Relaxed structures from a DFT study of adsorbed atomic C on the (100) surface of TiN (Fm-3m); unreconstructed, with the step along [010], on the vicinal (501) surface with terraces 10.5 Å wide, one C per 8.4 Å of step

They can include metastable forms, forms that only their symmetry keeps from distorting, and reference structures, such as a clean host or a free molecule. Many lattices were held, and may come from another functional.

A slab (25 N and 25 Ti atoms), relaxed in PBEsol with the first 24 atoms held:
50
Lattice="4.2109 0 0 0 10.7357 0 0 0 23.9" pbc="T T F"
Ti 0 7.432 5.495
N 2.105 7.432 5.495
N 0 9.497 5.908
Ti 2.105 9.497 5.908
Ti 0 0.826 6.321
N 2.105 0.826 6.321
N 0 2.89 6.734
Ti 2.105 2.89 6.734
Ti 0 4.955 7.147
N 2.105 4.955 7.147
N 0 7.02 7.56
Ti 2.105 7.02 7.56
Ti 0 9.084 7.973
N 2.105 9.084 7.973
N 0 0.413 8.385
Ti 2.105 0.413 8.385
Ti 0 2.477 8.798
N 2.105 2.477 8.798
N 0 4.542 9.211
Ti 2.105 4.542 9.211
Ti 0 6.607 9.624
N 2.105 6.607 9.624
N 0 8.671 10.037
Ti 2.105 8.671 10.037
N 2.105 0.007 10.435
Ti 0 0.005 10.465
N 0 2.074 10.856
Ti 2.105 2.076 10.88
N 2.105 4.129 11.329
Ti 0 4.115 11.364
N 0 6.192 11.694
Ti 2.105 6.188 11.669
Ti 0 8.259 12.081
N 2.105 8.25 12.082
N 0 10.319 12.491
Ti 2.105 10.296 12.472
Ti 0 1.647 12.903
N 2.105 1.651 12.924
N 0 3.727 13.431
Ti 2.105 3.843 13.496
Ti 0 5.887 13.662
N 2.105 5.833 13.808
Ti 2.105 7.877 14.036
N 0 7.841 14.223
Ti 0 9.897 14.428
N 2.105 9.86 14.611
Ti 2.105 1.169 14.836
N 0 1.148 15.026
Ti 0 3.042 15.295
N 2.105 3.119 15.459

A slab (1 C, 50 N and 50 Ti atoms), relaxed in PBEsol with the first 48 atoms held:
101
Lattice="8.4218 0 0 0 10.7357 0 0 0 23.9" pbc="T T F"
Ti 0 7.432 5.495
N 2.105 7.432 5.495
Ti 4.211 7.432 5.495
N 6.316 7.432 5.495
N 0 9.497 5.908
Ti 2.105 9.497 5.908
N 4.211 9.497 5.908
Ti 6.316 9.497 5.908
Ti 0 0.826 6.321
N 2.105 0.826 6.321
Ti 4.211 0.826 6.321
N 6.316 0.826 6.321
N 0 2.89 6.734
Ti 2.105 2.89 6.734
N 4.211 2.89 6.734
Ti 6.316 2.89 6.734
Ti 0 4.955 7.147
N 2.105 4.955 7.147
Ti 4.211 4.955 7.147
N 6.316 4.955 7.147
N 0 7.02 7.56
Ti 2.105 7.02 7.56
N 4.211 7.02 7.56
Ti 6.316 7.02 7.56
Ti 0 9.084 7.973
N 2.105 9.084 7.973
Ti 4.211 9.084 7.973
N 6.316 9.084 7.973
N 0 0.413 8.385
Ti 2.105 0.413 8.385
N 4.211 0.413 8.385
Ti 6.316 0.413 8.385
Ti 0 2.477 8.798
N 2.105 2.477 8.798
Ti 4.211 2.477 8.798
N 6.316 2.477 8.798
N 0 4.542 9.211
Ti 2.105 4.542 9.211
N 4.211 4.542 9.211
Ti 6.316 4.542 9.211
Ti 0 6.607 9.624
N 2.105 6.607 9.624
Ti 4.211 6.607 9.624
N 6.316 6.607 9.624
N 0 8.671 10.037
Ti 2.105 8.671 10.037
N 4.211 8.671 10.037
Ti 6.316 8.671 10.037
N 2.105 0.011 10.434
N 6.317 0.011 10.434
Ti 0 0.01 10.471
Ti 4.211 0.004 10.469
N 4.211 2.072 10.85
N 0 2.083 10.859
Ti 2.093 2.082 10.884
Ti 6.329 2.082 10.884
Ti 0 4.134 11.349
N 2.104 4.132 11.326
Ti 4.211 4.118 11.34
N 6.317 4.132 11.326
N 0 6.192 11.692
Ti 2.057 6.186 11.663
N 4.211 6.194 11.69
Ti 6.365 6.186 11.663
Ti 0 8.245 12.081
N 2.105 8.245 12.087
N 6.317 8.245 12.087
Ti 4.211 8.259 12.083
N 0 10.307 12.494
Ti 2.11 10.299 12.474
N 4.211 10.311 12.491
Ti 6.312 10.299 12.474
Ti 0 1.631 12.908
Ti 4.211 1.627 12.884
N 2.096 1.657 12.926
N 6.325 1.657 12.926
N 0 3.728 13.414
N 4.211 3.727 13.422
Ti 2.133 3.83 13.467
Ti 6.289 3.83 13.467
Ti 4.211 5.898 13.644
N 2.13 5.826 13.772
N 6.292 5.826 13.772
Ti 2.109 7.869 14.04
Ti 6.313 7.869 14.04
Ti 0 5.805 14.071
N 4.211 7.839 14.221
N 0 7.873 14.185
Ti 0 9.874 14.424
Ti 4.211 9.885 14.429
N 2.102 9.871 14.606
N 6.32 9.871 14.606
Ti 2.026 1.189 14.847
Ti 6.396 1.189 14.847
N 0 1.141 15.026
N 4.211 1.134 14.994
Ti 4.211 3.003 15.278
N 2.191 3.094 15.408
N 6.231 3.094 15.408
Ti 0 3.296 15.389
C 0 5.132 15.845

A slab (1 C, 50 N and 50 Ti atoms), relaxed in PBEsol with the first 48 atoms held:
101
Lattice="8.4218 0 0 0 10.7357 0 0 0 23.9" pbc="T T F"
Ti 0 7.432 5.495
N 2.105 7.432 5.495
Ti 4.211 7.432 5.495
N 6.316 7.432 5.495
N 0 9.497 5.908
Ti 2.105 9.497 5.908
N 4.211 9.497 5.908
Ti 6.316 9.497 5.908
Ti 0 0.826 6.321
N 2.105 0.826 6.321
Ti 4.211 0.826 6.321
N 6.316 0.826 6.321
N 0 2.89 6.734
Ti 2.105 2.89 6.734
N 4.211 2.89 6.734
Ti 6.316 2.89 6.734
Ti 0 4.955 7.147
N 2.105 4.955 7.147
Ti 4.211 4.955 7.147
N 6.316 4.955 7.147
N 0 7.02 7.56
Ti 2.105 7.02 7.56
N 4.211 7.02 7.56
Ti 6.316 7.02 7.56
Ti 0 9.084 7.973
N 2.105 9.084 7.973
Ti 4.211 9.084 7.973
N 6.316 9.084 7.973
N 0 0.413 8.385
Ti 2.105 0.413 8.385
N 4.211 0.413 8.385
Ti 6.316 0.413 8.385
Ti 0 2.477 8.798
N 2.105 2.477 8.798
Ti 4.211 2.477 8.798
N 6.316 2.477 8.798
N 0 4.542 9.211
Ti 2.105 4.542 9.211
N 4.211 4.542 9.211
Ti 6.316 4.542 9.211
Ti 0 6.607 9.624
N 2.105 6.607 9.624
Ti 4.211 6.607 9.624
N 6.316 6.607 9.624
N 0 8.671 10.037
Ti 2.105 8.671 10.037
N 4.211 8.671 10.037
Ti 6.316 8.671 10.037
N 2.105 0.006 10.433
N 6.315 0.006 10.433
Ti 8.421 0.021 10.446
Ti 4.21 0.009 10.47
Ti 2.109 2.069 10.88
N 4.209 2.073 10.851
Ti 6.31 2.069 10.88
N 8.42 2.07 10.854
N 2.106 4.129 11.326
N 6.313 4.129 11.326
Ti 4.209 4.106 11.354
Ti 8.42 4.099 11.357
Ti 2.1 6.2 11.67
N 4.209 6.186 11.691
Ti 6.318 6.2 11.67
N 8.42 6.179 11.7
N 2.109 8.246 12.098
N 6.308 8.246 12.098
Ti 4.209 8.261 12.067
Ti 8.42 8.25 12.101
Ti 2.098 10.282 12.468
N 4.208 10.322 12.492
Ti 6.319 10.282 12.469
N 8.419 10.33 12.507
N 2.104 1.649 12.92
N 6.312 1.649 12.921
Ti 4.208 1.653 12.895
Ti 8.419 1.676 12.907
N 4.208 3.723 13.428
N 8.419 3.734 13.427
Ti 2.102 3.845 13.49
Ti 6.315 3.845 13.491
Ti 8.42 5.811 13.698
Ti 4.209 5.866 13.652
N 2.11 5.826 13.792
N 6.308 5.827 13.793
N 8.42 7.89 13.994
Ti 2.165 7.86 14.093
Ti 6.25 7.861 14.092
N 4.208 7.84 14.229
Ti 4.207 9.911 14.427
Ti 8.42 9.952 14.496
N 2.106 9.871 14.597
N 6.309 9.87 14.599
Ti 2.102 1.176 14.831
Ti 6.313 1.176 14.831
N 4.207 1.153 15.019
N 8.418 1.157 15.029
Ti 4.208 3.04 15.298
Ti 8.418 3.053 15.308
C 0.008 7.618 15.284
N 2.111 3.123 15.456
N 6.304 3.123 15.457

A slab (1 C, 50 N and 50 Ti atoms), relaxed in PBEsol with the first 48 atoms held:
101
Lattice="8.4218 0 0 0 10.7357 0 0 0 23.9" pbc="T T F"
Ti 0 7.432 5.495
N 2.105 7.432 5.495
Ti 4.211 7.432 5.495
N 6.316 7.432 5.495
N 0 9.497 5.908
Ti 2.105 9.497 5.908
N 4.211 9.497 5.908
Ti 6.316 9.497 5.908
Ti 0 0.826 6.321
N 2.105 0.826 6.321
Ti 4.211 0.826 6.321
N 6.316 0.826 6.321
N 0 2.89 6.734
Ti 2.105 2.89 6.734
N 4.211 2.89 6.734
Ti 6.316 2.89 6.734
Ti 0 4.955 7.147
N 2.105 4.955 7.147
Ti 4.211 4.955 7.147
N 6.316 4.955 7.147
N 0 7.02 7.56
Ti 2.105 7.02 7.56
N 4.211 7.02 7.56
Ti 6.316 7.02 7.56
Ti 0 9.084 7.973
N 2.105 9.084 7.973
Ti 4.211 9.084 7.973
N 6.316 9.084 7.973
N 0 0.413 8.385
Ti 2.105 0.413 8.385
N 4.211 0.413 8.385
Ti 6.316 0.413 8.385
Ti 0 2.477 8.798
N 2.105 2.477 8.798
Ti 4.211 2.477 8.798
N 6.316 2.477 8.798
N 0 4.542 9.211
Ti 2.105 4.542 9.211
N 4.211 4.542 9.211
Ti 6.316 4.542 9.211
Ti 0 6.607 9.624
N 2.105 6.607 9.624
Ti 4.211 6.607 9.624
N 6.316 6.607 9.624
N 0 8.671 10.037
Ti 2.105 8.671 10.037
N 4.211 8.671 10.037
Ti 6.316 8.671 10.037
N 2.105 0.01 10.441
N 6.316 0.007 10.43
Ti 0.001 0.005 10.467
Ti 4.209 0.005 10.467
N -0.001 2.073 10.852
Ti 2.105 2.087 10.885
N 4.21 2.073 10.852
Ti 6.316 2.07 10.879
N 2.104 4.129 11.314
Ti 4.223 4.118 11.33
N 6.316 4.129 11.33
Ti 8.408 4.117 11.33
Ti 2.105 6.182 11.671
N 4.21 6.19 11.691
Ti 6.315 6.192 11.673
N 8.421 6.19 11.692
N 6.315 8.249 12.083
Ti 0.005 8.26 12.078
N 2.104 8.259 12.089
Ti 4.204 8.261 12.079
Ti 2.103 10.323 12.486
N 4.21 10.324 12.493
Ti 6.315 10.29 12.458
N 8.42 10.324 12.492
N 6.315 1.647 12.913
Ti 0.003 1.658 12.896
N 2.104 1.659 12.933
Ti 4.206 1.657 12.896
N 4.218 3.726 13.437
N 8.413 3.727 13.434
Ti 2.105 3.785 13.49
Ti 6.316 3.843 13.464
Ti 0.001 5.881 13.655
Ti 4.208 5.881 13.655
N 2.103 5.839 13.787
N 6.315 5.826 13.805
Ti 2.104 7.873 14.036
Ti 6.315 7.87 14.032
N 0.001 7.836 14.219
N 4.206 7.836 14.219
Ti 4.212 9.896 14.427
Ti 8.415 9.896 14.425
N 6.314 9.846 14.601
N 2.104 9.865 14.611
Ti 6.313 1.141 14.814
Ti 2.102 1.143 14.902
N 4.223 1.139 15.004
N 8.399 1.138 14.999
Ti 4.281 3.016 15.354
Ti 8.351 3.015 15.36
N 2.105 3.393 15.412
N 6.311 3.102 15.458
C 2.042 2.736 16.515

A slab (1 C, 50 N and 50 Ti atoms), relaxed in PBEsol with the first 48 atoms held:
101
Lattice="8.4218 0 0 0 10.7357 0 0 0 23.9" pbc="T T F"
Ti 0 7.432 5.495
N 2.105 7.432 5.495
Ti 4.211 7.432 5.495
N 6.316 7.432 5.495
N 0 9.497 5.908
Ti 2.105 9.497 5.908
N 4.211 9.497 5.908
Ti 6.316 9.497 5.908
Ti 0 0.826 6.321
N 2.105 0.826 6.321
Ti 4.211 0.826 6.321
N 6.316 0.826 6.321
N 0 2.89 6.734
Ti 2.105 2.89 6.734
N 4.211 2.89 6.734
Ti 6.316 2.89 6.734
Ti 0 4.955 7.147
N 2.105 4.955 7.147
Ti 4.211 4.955 7.147
N 6.316 4.955 7.147
N 0 7.02 7.56
Ti 2.105 7.02 7.56
N 4.211 7.02 7.56
Ti 6.316 7.02 7.56
Ti 0 9.084 7.973
N 2.105 9.084 7.973
Ti 4.211 9.084 7.973
N 6.316 9.084 7.973
N 0 0.413 8.385
Ti 2.105 0.413 8.385
N 4.211 0.413 8.385
Ti 6.316 0.413 8.385
Ti 0 2.477 8.798
N 2.105 2.477 8.798
Ti 4.211 2.477 8.798
N 6.316 2.477 8.798
N 0 4.542 9.211
Ti 2.105 4.542 9.211
N 4.211 4.542 9.211
Ti 6.316 4.542 9.211
Ti 0 6.607 9.624
N 2.105 6.607 9.624
Ti 4.211 6.607 9.624
N 6.316 6.607 9.624
N 0 8.671 10.037
Ti 2.105 8.671 10.037
N 4.211 8.671 10.037
Ti 6.316 8.671 10.037
N 2.106 0.007 10.435
N 6.316 0.006 10.431
Ti 4.212 0.009 10.468
Ti 8.421 0.007 10.465
N 0 2.075 10.85
Ti 2.109 2.068 10.895
N 4.211 2.077 10.856
Ti 6.311 2.069 10.873
N 2.103 4.131 11.327
N 6.317 4.132 11.318
Ti 4.214 4.118 11.361
Ti 8.42 4.112 11.362
N 0.003 6.191 11.7
Ti 2.105 6.199 11.669
N 4.211 6.194 11.694
Ti 6.323 6.2 11.671
Ti 0.002 8.26 12.078
N 2.108 8.261 12.084
Ti 4.212 8.261 12.078
N 6.318 8.252 12.084
Ti 2.106 10.315 12.476
N 4.211 10.326 12.496
Ti 6.315 10.29 12.46
N 8.421 10.321 12.491
Ti 0.011 1.65 12.896
N 6.315 1.645 12.919
N 2.108 1.659 12.935
Ti 4.199 1.662 12.912
N 8.418 3.721 13.414
Ti 2.102 3.83 13.388
Ti 6.316 3.845 13.443
N 4.213 3.74 13.456
Ti 0.017 5.875 13.672
Ti 4.207 5.891 13.665
N 2.113 5.828 13.802
N 6.319 5.831 13.796
Ti 2.109 7.878 14.034
Ti 6.32 7.873 14.036
N 0.004 7.837 14.213
N 4.214 7.846 14.217
Ti 0.002 9.903 14.43
Ti 4.212 9.906 14.432
N 2.107 9.875 14.608
N 6.32 9.855 14.606
Ti 2.1 1.133 14.847
Ti 6.316 1.143 14.823
N 0.001 1.144 15.018
N 4.211 1.16 15.041
Ti 8.329 3.052 15.295
Ti 4.339 3.08 15.351
N 6.324 3.118 15.428
C 1.913 3.375 15.924
N 2.922 3.756 16.561

A slab (1 C, 50 N and 50 Ti atoms), relaxed in PBEsol with the first 48 atoms held:
101
Lattice="8.4218 0 0 0 10.7357 0 0 0 23.9" pbc="T T F"
Ti 0 7.432 5.495
N 2.105 7.432 5.495
Ti 4.211 7.432 5.495
N 6.316 7.432 5.495
N 0 9.497 5.908
Ti 2.105 9.497 5.908
N 4.211 9.497 5.908
Ti 6.316 9.497 5.908
Ti 0 0.826 6.321
N 2.105 0.826 6.321
Ti 4.211 0.826 6.321
N 6.316 0.826 6.321
N 0 2.89 6.734
Ti 2.105 2.89 6.734
N 4.211 2.89 6.734
Ti 6.316 2.89 6.734
Ti 0 4.955 7.147
N 2.105 4.955 7.147
Ti 4.211 4.955 7.147
N 6.316 4.955 7.147
N 0 7.02 7.56
Ti 2.105 7.02 7.56
N 4.211 7.02 7.56
Ti 6.316 7.02 7.56
Ti 0 9.084 7.973
N 2.105 9.084 7.973
Ti 4.211 9.084 7.973
N 6.316 9.084 7.973
N 0 0.413 8.385
Ti 2.105 0.413 8.385
N 4.211 0.413 8.385
Ti 6.316 0.413 8.385
Ti 0 2.477 8.798
N 2.105 2.477 8.798
Ti 4.211 2.477 8.798
N 6.316 2.477 8.798
N 0 4.542 9.211
Ti 2.105 4.542 9.211
N 4.211 4.542 9.211
Ti 6.316 4.542 9.211
Ti 0 6.607 9.624
N 2.105 6.607 9.624
Ti 4.211 6.607 9.624
N 6.316 6.607 9.624
N 0 8.671 10.037
Ti 2.105 8.671 10.037
N 4.211 8.671 10.037
Ti 6.316 8.671 10.037
Ti 0.01 0.012 10.448
N 2.108 0.007 10.438
Ti 4.206 0.012 10.449
N 6.319 0.005 10.449
N 0.003 2.075 10.853
Ti 2.108 2.08 10.883
N 4.214 2.075 10.853
Ti 6.319 2.089 10.867
N 2.108 4.133 11.325
N 6.319 4.125 11.33
Ti 0.006 4.111 11.362
Ti 4.21 4.111 11.362
N 0.004 6.193 11.692
Ti 2.109 6.19 11.659
N 4.214 6.193 11.692
Ti 6.32 6.18 11.654
N 6.321 8.24 12.1
N 2.11 8.251 12.081
Ti 4.226 8.269 12.082
Ti 8.414 8.269 12.081
N 0.013 10.321 12.501
Ti 2.11 10.3 12.457
N 4.209 10.32 12.501
Ti 6.321 10.303 12.506
Ti 4.23 1.639 12.9
Ti 8.413 1.639 12.899
N 2.111 1.657 12.921
N 6.322 1.662 12.94
N 0.01 3.725 13.428
N 4.212 3.725 13.427
Ti 6.322 3.837 13.493
Ti 2.11 3.855 13.472
Ti 0.003 5.89 13.655
Ti 4.218 5.89 13.655
N 2.111 5.833 13.801
N 6.322 5.832 13.812
Ti 2.111 7.865 14.028
Ti 6.323 7.811 14.091
N 0.015 7.843 14.205
N 4.21 7.843 14.206
N 6.323 9.905 14.378
Ti 0.072 9.897 14.487
Ti 4.153 9.897 14.487
N 2.113 9.864 14.612
Ti 2.113 1.191 14.832
Ti 6.324 1.209 14.932
N 0.017 1.166 15.022
N 4.209 1.165 15.023
Ti 0.029 3.057 15.292
Ti 4.197 3.057 15.292
N 2.112 3.142 15.454
N 6.323 3.132 15.453
C 6.339 9.662 15.676

A slab (1 C, 50 N and 50 Ti atoms), relaxed in PBEsol with the first 48 atoms held:
101
Lattice="8.4218 0 0 0 10.7357 0 0 0 23.9" pbc="T T F"
Ti 0 7.432 5.495
N 2.105 7.432 5.495
Ti 4.211 7.432 5.495
N 6.316 7.432 5.495
N 0 9.497 5.908
Ti 2.105 9.497 5.908
N 4.211 9.497 5.908
Ti 6.316 9.497 5.908
Ti 0 0.826 6.321
N 2.105 0.826 6.321
Ti 4.211 0.826 6.321
N 6.316 0.826 6.321
N 0 2.89 6.734
Ti 2.105 2.89 6.734
N 4.211 2.89 6.734
Ti 6.316 2.89 6.734
Ti 0 4.955 7.147
N 2.105 4.955 7.147
Ti 4.211 4.955 7.147
N 6.316 4.955 7.147
N 0 7.02 7.56
Ti 2.105 7.02 7.56
N 4.211 7.02 7.56
Ti 6.316 7.02 7.56
Ti 0 9.084 7.973
N 2.105 9.084 7.973
Ti 4.211 9.084 7.973
N 6.316 9.084 7.973
N 0 0.413 8.385
Ti 2.105 0.413 8.385
N 4.211 0.413 8.385
Ti 6.316 0.413 8.385
Ti 0 2.477 8.798
N 2.105 2.477 8.798
Ti 4.211 2.477 8.798
N 6.316 2.477 8.798
N 0 4.542 9.211
Ti 2.105 4.542 9.211
N 4.211 4.542 9.211
Ti 6.316 4.542 9.211
Ti 0 6.607 9.624
N 2.105 6.607 9.624
Ti 4.211 6.607 9.624
N 6.316 6.607 9.624
N 0 8.671 10.037
Ti 2.105 8.671 10.037
N 4.211 8.671 10.037
Ti 6.316 8.671 10.037
N 2.106 0.006 10.43
N 6.316 0.006 10.434
Ti 0.002 0.006 10.465
Ti 4.21 0.008 10.467
N 0.001 2.073 10.85
Ti 2.111 2.067 10.873
N 4.211 2.075 10.856
Ti 6.313 2.067 10.894
N 2.105 4.13 11.317
N 6.319 4.129 11.325
Ti 0.003 4.111 11.361
Ti 4.209 4.116 11.361
Ti 2.099 6.198 11.67
N 4.211 6.193 11.694
Ti 6.317 6.197 11.669
N 8.419 6.189 11.7
N 2.105 8.25 12.083
Ti 4.211 8.26 12.078
N 6.315 8.259 12.084
Ti 8.42 8.258 12.078
N 0.002 10.319 12.491
Ti 2.108 10.288 12.46
N 4.211 10.324 12.495
Ti 6.317 10.313 12.475
N 2.108 1.642 12.918
Ti 8.411 1.648 12.896
Ti 4.223 1.66 12.912
N 6.314 1.656 12.935
N 0.004 3.718 13.413
Ti 2.107 3.842 13.442
Ti 6.321 3.827 13.386
N 4.209 3.738 13.456
Ti 4.215 5.888 13.664
Ti 8.406 5.872 13.671
N 2.103 5.828 13.795
N 6.309 5.825 13.802
Ti 2.103 7.87 14.035
Ti 6.314 7.875 14.033
N 4.209 7.843 14.216
N 8.419 7.835 14.212
Ti 4.211 9.903 14.431
Ti 8.421 9.901 14.429
N 2.103 9.851 14.605
N 6.316 9.873 14.607
Ti 2.106 1.14 14.823
Ti 6.323 1.131 14.846
N 0 1.141 15.017
N 4.212 1.157 15.04
Ti 0.095 3.049 15.294
N 2.099 3.115 15.427
Ti 4.084 3.076 15.351
C 6.512 3.37 15.928
N 5.501 3.741 16.566

A slab (1 C, 50 N and 50 Ti atoms), relaxed in PBEsol with the first 48 atoms held:
101
Lattice="8.4218 0 0 0 10.7357 0 0 0 23.9" pbc="T T F"
Ti 0 7.432 5.495
N 2.105 7.432 5.495
Ti 4.211 7.432 5.495
N 6.316 7.432 5.495
N 0 9.497 5.908
Ti 2.105 9.497 5.908
N 4.211 9.497 5.908
Ti 6.316 9.497 5.908
Ti 0 0.826 6.321
N 2.105 0.826 6.321
Ti 4.211 0.826 6.321
N 6.316 0.826 6.321
N 0 2.89 6.734
Ti 2.105 2.89 6.734
N 4.211 2.89 6.734
Ti 6.316 2.89 6.734
Ti 0 4.955 7.147
N 2.105 4.955 7.147
Ti 4.211 4.955 7.147
N 6.316 4.955 7.147
N 0 7.02 7.56
Ti 2.105 7.02 7.56
N 4.211 7.02 7.56
Ti 6.316 7.02 7.56
Ti 0 9.084 7.973
N 2.105 9.084 7.973
Ti 4.211 9.084 7.973
N 6.316 9.084 7.973
N 0 0.413 8.385
Ti 2.105 0.413 8.385
N 4.211 0.413 8.385
Ti 6.316 0.413 8.385
Ti 0 2.477 8.798
N 2.105 2.477 8.798
Ti 4.211 2.477 8.798
N 6.316 2.477 8.798
N 0 4.542 9.211
Ti 2.105 4.542 9.211
N 4.211 4.542 9.211
Ti 6.316 4.542 9.211
Ti 0 6.607 9.624
N 2.105 6.607 9.624
Ti 4.211 6.607 9.624
N 6.316 6.607 9.624
N 0 8.671 10.037
Ti 2.105 8.671 10.037
N 4.211 8.671 10.037
Ti 6.316 8.671 10.037
N 2.105 0.01 10.441
N 6.316 0.008 10.43
Ti 0.001 0.006 10.466
Ti 4.21 0.006 10.466
N 0 2.074 10.852
Ti 2.105 2.087 10.886
N 4.211 2.074 10.852
Ti 6.316 2.07 10.879
N 2.105 4.129 11.315
Ti 4.224 4.118 11.331
N 6.316 4.129 11.33
Ti 8.409 4.118 11.331
N 0 6.19 11.692
Ti 2.105 6.182 11.671
N 4.211 6.19 11.692
Ti 6.316 6.192 11.673
N 6.316 8.25 12.082
Ti 0.006 8.261 12.078
N 2.105 8.259 12.088
Ti 4.205 8.261 12.078
N -0.001 10.325 12.492
Ti 2.105 10.324 12.485
N 4.211 10.325 12.492
Ti 6.316 10.291 12.457
N 6.316 1.647 12.913
Ti 0.004 1.658 12.896
N 2.105 1.66 12.934
Ti 4.207 1.658 12.896
N 4.219 3.728 13.437
N 8.414 3.728 13.437
Ti 2.105 3.786 13.492
Ti 6.316 3.844 13.465
Ti 0.001 5.882 13.656
Ti 4.209 5.882 13.656
N 2.105 5.84 13.788
N 6.316 5.827 13.805
Ti 2.105 7.875 14.035
Ti 6.316 7.871 14.032
N 0.003 7.837 14.218
N 4.208 7.837 14.218
Ti 4.214 9.897 14.425
Ti 8.418 9.897 14.425
N 6.316 9.847 14.6
N 2.105 9.867 14.61
Ti 6.316 1.142 14.815
Ti 2.105 1.144 14.901
N 4.228 1.139 15.003
N 8.405 1.139 15.003
Ti 4.281 3.016 15.359
Ti 8.351 3.016 15.359
N 2.105 3.395 15.414
N 6.316 3.102 15.458
C 2.105 2.743 16.521
